Calculated properties

Task: estimate the a learned potential, quasi-harmonic to first order, on a structure that the potential relaxed and DFT didn't result for Ti₂Ta₇Al₆ (Cmmm, #65).
Answer: mean linear thermal expansion at 300 K by a learned potential 8.4 10⁻⁶/K, mean linear thermal expansion from 300 to 1000 K by a learned potential 8.8 10⁻⁶/K, mean Grüneisen parameter at 300 K by a learned potential 1.71, thermal pressure coefficient at 300 K by a learned potential 3.86 MPa/K, thermal expansion along a at 300 K by a learned potential 7.9 10⁻⁶/K and thermal expansion along b at 300 K by a learned potential 6.4 10⁻⁶/K

Q: What does a learned potential, quasi-harmonic to first order, on a structure that the potential relaxed and DFT didn't give for YBi3Cr4O12 (Pm)?
A: The mean linear thermal expansion at 300 K by a learned potential is 7.6 10⁻⁶/K, the mean linear thermal expansion from 300 to 1000 K by a learned potential is 8.9 10⁻⁶/K, the mean Grüneisen parameter at 300 K by a learned potential is 1.53 and the thermal pressure coefficient at 300 K by a learned potential is 4.41 MPa/K.